| Compound | Symmetry | System | Theory | Remark | Mean outward shift of the defect site's first shell of neighbours [Å] | Largest shift of a host atom [Å] |
|---|---|---|---|---|---|---|
| Sr3Ta4O12 | Im-3 | neutral O vacancy, 38-atom cell | DFT (r2SCAN) | - | -0.037 | 0.111 |
| HfZrSe₂Te₂ | P3̄m1, No. 164 | neutral Te-on-Se antisite (Te_Se) (next to 3 Hf), 48-atom cell | r²SCAN+D3(BJ) | - | 0.066 | 0.080 |
| VFeCoGa | F4̄3m, No. 216 | neutral Co monovacancy (v_Co), 32-atom cell | DFT (r2SCAN) | doubtful | -0.082 | 0.100 |
| ordered InP₀.₅As₀.₅ | Pca2₁, No. 29 | neutral As-on-In antisite (As_In) (next to 1 As and 3 P), 32-atom cell | DFT (r2SCAN) | - | -0.088 | 0.374 |
| InGa₃P₃As | Amm2, No. 38 | neutral As monovacancy (V_As), 32-atom cell | DFT (r2SCAN) | - | -0.066 | 0.497 |
| Ni6In2C | Fm-3m | neutral In vacancy, 36-atom cell | DFT (r2SCAN) | - | -0.046 | 0.078 |
| Zr₃RhNiAuZn₃ | P3, No. 143 | neutral Au-on-Zn antisite (Au_Zn), 27-atom cell | DFT (r2SCAN) | - | 0.041 | 0.141 |
| V₈Rh | I4/mmm, No. 139 | neutral vanadium monovacancy (v_V) (next to 2 Rh and 6 V), 27-atom cell | DFT (r2SCAN) | - | -0.069 | 0.124 |